Computed values

r2SCAN meta-GGA predicts that ThCr2Si2-type KNi<sub>2</sub>Se<sub>2</sub> has a magnetization M of 0.5 μB per atom.

r2SCAN+D4 predicts that MoTeSe [P-3m1, trigonal] has a magnetization M of 0.0 μB per atom.

r2SCAN+U gives Bi2MnScO6 [C2/c] (remark: the magnetic order is undecided) a magnetization M of 0.0 μB per atom.

r2SCAN meta-GGA predicts that Li<sub>5</sub>YS<sub>4</sub> [P2/m, monoclinic] has a magnetization M of 0.0 μB per atom.

r2SCAN meta-GGA predicts that Ga<sub>2</sub>AlAsTe<sub>3</sub> [Cm, monoclinic] has a magnetization M of 0.0 μB per atom.

r2SCAN meta-GGA gives Sc<sub>3</sub>SbTe<sub>2</sub> [C2/c, monoclinic] a magnetization M of 0.0 μB per atom.

r2SCAN+U+rVV10 gives Y<sub>3</sub>VO<sub>6</sub> [R-3, rhombohedral] (remark: the magnetic order is undecided) a magnetization M of 0.0 μB per atom.

r2SCAN meta-GGA gives ZrNi<sub>4</sub>In [F-43m, cubic] (remark: the magnetic order is undecided) a magnetization M of 0.0 μB per atom.